Formula  Space group  Case  Functional  Remark  Highest optical phonon frequency at Γ [cm^-1]
Ge2SiN4  Cc, #9  under uniaxial strain of -2% in the [010] direction  r2SCAN  without LO-TO splitting  921
WC-type WN  -  -0.5% isotropic strain within the (11-20) plane  PBE  without LO-TO splitting  472
rock-salt VN  Fm-3m, #225  -  PBEsol  without LO-TO splitting  393
ScBSb2  Cm, #8  -  MACE-MPA-0 (machine-learned potential)  without LO-TO splitting  733